First-principles data

compound & space group & system & theory & defect formation enthalpy ΔH$_{f}$ [eV] \\
\hline
Ta$_{7}$Ir & Pm$\bar{3}$, no. 200 & neutral tantalum vacancy ($\mathrm{V_{Ta}}$) (14-fold site), 32-atom cell, Ta-rich & r2SCAN+SOC & 3.60 \\